DFT-r2SCAN run on orthorhombic BaMgAu2 (space group Pnma) finished: average volume of barium atoms by Bader partitioning = 27.5 Å3, average volume of magnesium atoms by Bader partitioning = 7.6 Å3, average volume of gold atoms by Bader partitioning = 35.7 Å3
DFT-r2SCAN run on tetragonal PrCo2B2C (space group I4/mmm) finished: average volume of praseodymium atoms by Bader partitioning = 17.0 Å3, average volume of cobalt atoms by Bader partitioning = 12.1 Å3, average volume of boron atoms by Bader partitioning = 7.1 Å3, average volume of carbon atoms by Bader partitioning = 13.5 Å3